DFT results

HSE06 gives Ga migration by the interstitial mechanism in HfSiO4 (space group I41/amd) (path: the lowest for long-range travel along one line, charge +3) (remark: not checked against measurements) a lowest principal value of the saddle's elastic dipole less the ground state's orientation average (positive if it expands the crystal) of -0.1 eV, a middle principal value of the saddle's elastic dipole less the ground state's orientation average (positive if it expands the crystal) of 3.0 eV and a highest principal value of the saddle's elastic dipole less the ground state's orientation average (positive if it expands the crystal) of 3.4 eV.
r2SCAN+rVV10 gives a wurtzite-structured GaN(0001) thin film with cobalt (0001) top and bottom electrodes shorted together (8 cation planes thick, hcp Co strained to fit the film, abrupt single-domain model, planes counted from the interface that the polarization points away from) (remark: not checked against measurements; an electrode reconstructed) a mean cation Bader charge in cation plane 1 of 1.59 e, a mean cation Bader charge in cation plane 2 of 1.62 e, a mean cation Bader charge in cation plane 3 of 1.62 e, a mean cation Bader charge in cation plane 4 of 1.62 e, a mean cation Bader charge in cation plane 5 of 1.62 e and a mean cation Bader charge in cation plane 6 of 1.62 e.
r2SCAN predicts that Mg on Si's site next to Sn on Si's site in alpha-quartz SiO2 (space group P3221) (net spin 1 μB at charge +1 and 0 μB at charge 0) (remark: it has rearranged away from the named sites; the same atoms are lower as another defect; such energies were too low in their lab check) has a vertical emission energy if radiative (electron capture at charge +1) of 4.06 eV and a vertical photoionization energy (hole release from charge +1) of 2.55 eV.
r2SCAN molecular dynamics predicts that one impact of a neutral 48 eV Ar atom on graphite (0001) (normal incidence, aimed 0.1 Å from the center of the widest gap in the top layer, impact parameters 1.32 and 1.36 Å to two top-layer C atoms, slab temperature 0 K, depth measured from the topmost host atom (negative above it)) (remark: one trajectory, not a mean) has a kinetic energy of the slab (at 57 fs) of 19.70 eV, a kinetic energy of the slab (at 74.9 fs) of 19.81 eV, a kinetic energy of the slab (at 86.1 fs) of 18.34 eV, a kinetic energy of the slab (at 96.7 fs) of 15.28 eV, a kinetic energy of the slab (at 107.6 fs) of 13.89 eV and a kinetic energy of the slab (at 149.7 fs) of 19.36 eV.